DFT results

According to r²SCAN+rVV10, Rb5O2F (Cmcm, No. 63) has an electron band mass of 0.49 m_e.
According to r2SCAN meta-GGA, elpasolite (K2NaAlF6) has an electron band mass of 0.54 m_e.
At the r2SCAN meta-GGA level, CsLiHfS3 (Cmcm, No. 63) shows an electron band mass of 0.58 m_e.
According to r²SCAN+rVV10, C17H17NO4Zn (C2, No. 5) has an electron band mass of 3.20 m_e.
According to r²SCAN+rVV10, C8H13NO5S (Cmc2_1, No. 36) has an electron band mass of 5.70 m_e.
At the r²SCAN+rVV10 level, Bi4VTe7 (P-3m1, No. 164) shows an electron band mass of 0.31 m_e.
At the r²SCAN+rVV10 level, Sr3LaAs3 (P213) shows an electron band mass of 1.20 m_e.
According to r2SCAN meta-GGA, PaPuO6 (I4/m, No. 87) has an electron band mass of 8.70 m_e.
At the r²SCAN+rVV10 level, NaInSn2Br8 (P2/m) shows an electron band mass of 1.50 m_e.
According to r²SCAN+U+rVV10, CsKMnI4 (P2_1/m, No. 11) has an electron band mass of 19.00 m_e.
At the r2SCAN meta-GGA level, TlGdW2O8 (P-3m1) shows an electron band mass of 1.40 m_e.
At the r²SCAN+rVV10 level, Na3Y2ScSe6 (C2/m, No. 12) shows an electron band mass of 0.62 m_e.
According to HSE06+SOC, Ag2BeSnTe4 (I-42m) has an electron band mass of 0.24 m_e.
According to r²SCAN+U+rVV10, Ag3MoCl7 (Cm, No. 8) has an electron band mass of 1.60 m_e.
At the r2SCAN meta-GGA level, LaSbO4 (I41/a) shows an electron band mass of 0.51 m_e.
According to r2SCAN meta-GGA, BaMnSi2S6 (C2/c, No. 15) has an electron band mass of 1.60 m_e.